Computed values

Calculations on Rb₂HAsO₄·6H₂O (Cc) with HSE06 yield a theoretical least direct gap of 6.27 eV and a theoretical band gap with spin-orbit coupling of 6.20 eV.